Simulation summary

Compound	Space group	Case	Functional	Remark	Result
alpha-alumina	R3̄c	(Hf_Al–V_Al) defect complex, charge +2, spin 2, about C1 symmetry, nucleus: O with 3 Al at 1.90 to 2.05 Å, 2.84 Å from the atom with the most spin	DD-PBE0 on HSE06 geometries	the ground state is unsure	isotropic ¹⁷O hyperfine coupling a -15.2 MHz; axial ¹⁷O hyperfine coupling b (A∥ = a + 2b) -31.9 MHz; quadrupole coupling eQVzz/h of ¹⁷O -13.7 MHz; net spin on the atom (in its Voronoi cell) 0.847 electrons
ZnO (zinc oxide)	-	(Ag_Zn–Li_Zn) defect complex, charge -1, spin 1/2, about Cs symmetry, nucleus: O with 1 Li at 1.92 Å and 3 Zn at 1.93 Å, 4.6 Å from the atom with the most spin	PBEsol on HSE06 geometries	-	isotropic ¹⁷O hyperfine coupling a -1.06 MHz; axial ¹⁷O hyperfine coupling b (A∥ = a + 2b) -2.45 MHz; quadrupole coupling eQVzz/h of ¹⁷O 3.16 MHz; net spin on the atom (in its Voronoi cell) 0.014 electrons
monoclinic zirconia	-	(La_Zr–Ti_Zr) defect complex, charge 0, spin 1/2, about C1 symmetry, nucleus: O with 1 O at 2.16 Å and 3 Zr at 2.16 to 2.20 Å, with the most spin	HSE06	a lower, rearranged state exists	isotropic ¹⁷O hyperfine coupling a -64.0 MHz; axial ¹⁷O hyperfine coupling b (A∥ = a + 2b) -101 MHz; quadrupole coupling eQVzz/h of ¹⁷O -9.74 MHz; field-gradient asymmetry η 0.11; net spin on the atom (in its Voronoi cell) 0.633 electrons; net s spin on the atom (in its PAW sphere) 0.012 electrons
HfZrO4	Pc	W on Hf's site next to Y on Hf's site, polar orthorhombic phase, Hf and Zr in alternate (001) planes, charge -1, spin 1, about C1 symmetry, nucleus: O with 1 W at 2.06 Å, 2 Zr at 2.11 to 2.22 Å and 1 Y at 2.35 Å, 2.06 Å from the atom with the most spin	DD-PBE0 on HSE06 geometries	-	isotropic ¹⁷O hyperfine coupling a 0.86 MHz; axial ¹⁷O hyperfine coupling b (A∥ = a + 2b) 2.68 MHz; quadrupole coupling eQVzz/h of ¹⁷O -2.64 MHz; net spin on the atom (in its Voronoi cell) 0.065 electrons
orthorhombic HfO₂ (hafnium oxide)	Pca2₁	(La_Hf–Zr_Hf) defect complex, charge 0, spin 1/2, about C1 symmetry, nucleus: O with 3 Hf at 2.11 to 2.24 Å and 1 La at 2.43 Å, 4.66 Å from the atom with the most spin	DD-PBE0 on HSE06 geometries	a lower, rearranged state exists; the electron may be partly the host's own	isotropic ¹⁷O hyperfine coupling a -3.61 MHz; axial ¹⁷O hyperfine coupling b (A∥ = a + 2b) -3.11 MHz; quadrupole coupling eQVzz/h of ¹⁷O -1.58 MHz; net spin on the atom (in its Voronoi cell) 0.018 electrons
rutile GeO2	P42/mnm	Si on Ge's site next to a vacancy of Ge, charge -2, spin 1, about C1 symmetry, nucleus: O with 3 Ge at 1.86 to 1.93 Å, 2.56 Å from the atom with the most spin	HSE06	-	isotropic ¹⁷O hyperfine coupling a -2.56 MHz; axial ¹⁷O hyperfine coupling b (A∥ = a + 2b) -2.21 MHz; quadrupole coupling eQVzz/h of ¹⁷O 7.60 MHz; field-gradient asymmetry η 0.11; net spin on the atom (in its Voronoi cell) 0.022 electrons; net s spin on the atom (in its PAW sphere) 0.001 electrons
rutile titanium dioxide	P4₂/mnm	Ru_Ti center, charge +3, spin 1/2, about Cs symmetry, nucleus: O with 3 Ti at 1.84 to 2.01 Å, 4.6 Å from the atom with the most spin, mean of 4 alike	DD-PBE0 on HSE06 geometries	-	isotropic ¹⁷O hyperfine coupling a -0.95 MHz; axial ¹⁷O hyperfine coupling b (A∥ = a + 2b) -0.61 MHz; quadrupole coupling eQVzz/h of ¹⁷O 1.54 MHz; net spin on the atom (in its Voronoi cell) 0.003 electrons
low quartz (silica)	-	(S_O–Sn_Si) defect complex, charge -1, spin 1/2, about C1 symmetry, nucleus: O with 1 Si at 1.59 Å and 1 Sn at 2.01 Å, 2.01 Å from the atom with the most spin	HSE06	-	isotropic ¹⁷O hyperfine coupling a -111 MHz; axial ¹⁷O hyperfine coupling b (A∥ = a + 2b) -24.6 MHz; quadrupole coupling eQVzz/h of ¹⁷O 3.79 MHz; field-gradient asymmetry η 0.79; net spin on the atom (in its Voronoi cell) 0.153 electrons; net s spin on the atom (in its PAW sphere) 0.013 electrons
β-Ga2O3	C2/m	Cl on O's site next to Zn on Ga's site, charge +1, spin 1/2, on the Ga site with 4 O at a mean 1.84 Å and the O site with 3 Ga at a mean 1.91 Å, about C1 symmetry, nucleus: O with 2 Ga at 1.90 to 2.01 Å and 1 Zn at 1.93 Å, with the most spin	PBEsol on HSE06 geometries	-	isotropic ¹⁷O hyperfine coupling a -39.6 MHz; axial ¹⁷O hyperfine coupling b (A∥ = a + 2b) -72.7 MHz; quadrupole coupling eQVzz/h of ¹⁷O -4.01 MHz; net spin on the atom (in its Voronoi cell) 0.467 electrons
zircon-type hafnium silicate	-	(N_O–Y_Hf) defect complex, charge 0, spin 1, about Cs symmetry, nucleus: O with 1 Si at 1.60 Å and 2 Hf at 2.12 to 2.27 Å, 2.7 Å from the atom with the most spin, mean of 2 alike	PBEsol on HSE06 geometries	-	isotropic ¹⁷O hyperfine coupling a -1.00 MHz; axial ¹⁷O hyperfine coupling b (A∥ = a + 2b) -3.84 MHz; net spin on the atom (in its Voronoi cell) 0.046 electrons
MgO (magnesium oxide)	-	Rh_Mg center, charge +2, spin 1/2, about D4h symmetry, nucleus: O with 6 Mg at 2.09 to 2.13 Å, 3.62 Å from the atom with the most spin, mean of 8 alike	r²SCAN on HSE06 geometries	in a test radical the isotropic part was over 25% off the all-electron value	isotropic ¹⁷O hyperfine coupling a -0.86 MHz; axial ¹⁷O hyperfine coupling b (A∥ = a + 2b) -0.86 MHz
hexagonal lanthanum oxide	P3̄m1	Cu_La center, charge +2, spin 1, about C1 symmetry, nucleus: O with 5 La at 2.67 to 2.78 Å and 2 O at 2.95 to 2.98 Å, with the most spin, mean of 2 alike	DD-PBE0 on HSE06 geometries	a lower, rearranged state exists	isotropic ¹⁷O hyperfine coupling a -19.2 MHz; axial ¹⁷O hyperfine coupling b (A∥ = a + 2b) -63.3 MHz; quadrupole coupling eQVzz/h of ¹⁷O -15.9 MHz; net spin on the atom (in its Voronoi cell) 0.887 electrons
cubic Y2O3	Ia-3	N on O's site next to N on O's site, charge -1, spin 1/2, about C2 symmetry, nucleus: O with 4 Y at 2.28 to 2.32 Å, 4.59 Å from the atom with the most spin, mean of 2 alike	HSE06	this charge is never the stable one	isotropic ¹⁷O hyperfine coupling a -4.02 MHz; axial ¹⁷O hyperfine coupling b (A∥ = a + 2b) -1.49 MHz; quadrupole coupling eQVzz/h of ¹⁷O -0.72 MHz; field-gradient asymmetry η 0.75; net spin on the atom (in its Voronoi cell) 0.009 electrons; net s spin on the atom (in its PAW sphere) 0.001 electrons